Simulation summary

With HSE06, we obtain for YScGaN₃ in #156 (+1.5% uniaxial deformation along [1-100]) a calculated Eg of 1.83 eV.
With HSE06+D3(BJ), we obtain for PCl₂Br in #1 a calculated Eg of 3.69 eV.